Calculated properties

H$_2$O adsorbed on a bare NiAl(110) slab, coverage 1.08 per nm², intact by vdW-DF2 (remark: the same calculation in r2SCAN+rVV10 missed its lab check) -> energy of adsorption, negative when adsorption is favorable -0.37 eV